W(110) (clean surface), trimethylaluminium adsorbed on a full inhibitor layer of butanethiol (bound by BuSH → C4H9S* + ½ H2; 6.1 per nm²), surface cell area 1.48 nm² / r2SCAN+rVV10 (remark: not checked against measurements) / adsorption energy for molecular (undissociated) adsorption, negative if favorable: -0.32 eV
a-HfO2 with a surface OH coverage of 6.7 per nm², reaction [C6H6N]* + InMe3 → Me* + [C6H6N]InMe2 (InMe3 = trimethylindium) at a full inhibitor layer of aniline (bound by aniline + OH* → C6H6N* + H2O; 4.2 per nm²), surface cell area 1.19 nm² / rev-vdW-DF2//r2SCAN+rVV10 (remark: not checked against measurements; one patch of a glass that a learned potential made) / transition-state level, with the zero of energy at the separated reactants: 1.23 eV / activation energy from the adsorbed state: 1.76 eV / reaction energy from the separated reactants to the adsorbed products: -0.05 eV / ΔE_rxn (separated reactants → separated products): 0.79 eV
amorphous SiO2 with 4.1 OH per nm², reaction O-H* + TiI4 → O-TiI3* + HI at a full inhibitor layer of (dimethylamino)trimethylsilane (bound by SiMe3(NMe2) + H* → SiC3H9* + C2H7N; 2.8 per nm²), less one molecule per cell,, 1.45 nm² cell, gas at 10 Pa / transition-state theory on r2SCAN+rVV10 (remark: not checked against measurements; one patch of a glass that a learned potential made; the slab has a lower form; with estimated vibrations) / log10 of the net rate per site in s⁻¹ at 250 °C, ignoring competing reactions: -3.6 / log10 of the net rate per site in s⁻¹ at 400 °C, ignoring competing reactions: -3.0 / log10 of the net rate per site in s⁻¹ at 550 °C, ignoring competing reactions: -2.5
bare Ru(0001), reaction Ru(EtCp)2 → C14H17Ru* + H* (by C-H scission; Ru(EtCp)2 = bis(ethylcyclopentadienyl)ruthenium) at a full inhibitor layer of p-toluidine (bound by toluidine → C7H8N* + ½ H2; 1.9 per nm²), less one molecule per cell,, 1.57 nm² cell / rev-vdW-DF2//r2SCAN+rVV10 (remark: not checked against measurements; a higher saddle may lie on the way) / transition-state level, with the zero of energy at the separated reactants: -0.86 eV / activation energy from the adsorbed state: 1.10 eV / shift of the transition-state energy by the inhibitor, inhibited less uninhibited surface, each at its best site: 0.98 eV
TiN (100), bare, reaction C4H12NSi* → CH3* + C3H9NSi* at a full inhibitor layer of bis(dimethylamino)dimethylsilane (bound by SiMe2(NMe2)2 → SiC4H12N* + C2H6N*; 1.1 per nm²), surface cell area 1.78 nm² / r2SCAN+rVV10 (remark: this method missed its lab check on layers' densities and losses; the products may lie far above their lowest places) / ΔE_rxn to the adsorbed products: 1.44 eV
Cu(111) (clean surface), reaction Ru(tmm)(CO)3 → Ru(tmm)(CO)2* + CO* (Ru(tmm)(CO)3 = tricarbonyl(trimethylenemethane)ruthenium) at a full inhibitor layer of butanoic acid (bound by nPrCOOH → C4H7O2* + ½ H2; 6.1 per nm²), surface cell area 1.48 nm² / rev-vdW-DF2//r2SCAN+rVV10 (remark: not checked against measurements; a product has no bond to the surface, and might desorb; a surface atom is drawn up, over an unknown barrier; the inhibitors move aside, over an unknown barrier) / reaction energy from the separated reactants to the adsorbed products: 2.33 eV
bare Co(0001), reaction Ru(EtCp)(dmpd) → Ru(EtCp)* + dmpd* (Ru(EtCp)(dmpd) = (2,4-dimethylpentadienyl)(ethylcyclopentadienyl)ruthenium), 0.84 nm² cell / RPBE//r2SCAN+rVV10 (remark: r2SCAN+rVV10 missed its lab check on barriers; crowded by its periodic images) / transition-state level, with the zero of energy at the separated reactants: 1.88 eV
Al2O3 (amorphous, bare surface), reaction Ru(PhEt)(Et-chd) → Ru(PhEt)* + Et-chd (Ru(PhEt)(Et-chd) = (1-ethyl-1,4-cyclohexadiene)(ethylbenzene)ruthenium), surface cell area 1.11 nm² / rev-vdW-DF2//r2SCAN+rVV10 (remark: r2SCAN+rVV10 missed its lab check on barriers; a higher saddle may lie on the way; a lower path may exist; crowded by its periodic images; one patch of a glass that a learned potential made; the saddle may be that of another motion) / transition-state level, with the zero of energy at the separated reactants: 0.28 eV